{"compound": "inverse Heusler CoFe2Si", "method": "the study of a magnetic slab (r2SCAN)", "surface enhancement of the magnetic moment of the most magnetic element [μ_B]": 0.61}
{"compound": "Co-Fe-Pb compound Co2FePb", "space_group": "Fm-3m, No. 225", "method": "the study of a magnetic slab (r2SCAN)", "surface enhancement of the magnetic moment of the most magnetic element [μ_B]": -0.05}
{"compound": "Heusler MnCo2Si", "space_group": "Fm-3m, No. 225", "method": "the study of a magnetic slab (r2SCAN)", "surface enhancement of the magnetic moment of the most magnetic element [μ_B]": 0.53}
{"compound": "Mn-Co-Ru compound Mn2CoRu", "space_group": "F-43m, No. 216", "method": "the study of a magnetic slab (r2SCAN)", "surface enhancement of the magnetic moment of the most magnetic element [μ_B]": 0.57}